[transition-state theory on HSE06-D3(BJ)//r²SCAN+rVV10] amorphous SiO2 with 4.1 OH/nm², reaction O-H* + SiH2(NEt2)2 → O-SiH2(NEt2)* + HNEt2 (SiH2(NEt2)2 = bis(diethylamino)silane), in-plane cell area 1.45 nm², pressure of the gas 10 Pa (remark: r2SCAN+rVV10 missed its lab check on sticking probabilities; one patch of a glass that a learned potential made; the reference surface relaxed to a lower form; the slab has a lower form): Arrhenius activation energy for reaction from the adsorbed state (250 °C) = 0.45 eV, common logarithm of the forward reaction rate coefficient (per second, from the adsorbed state) at 250 °C = 7.1, log10(k_−1/s⁻¹) for the reverse step at 250 °C = 4.2, log10 of the probability of reaction per gas-surface collision at 250 °C = -1.3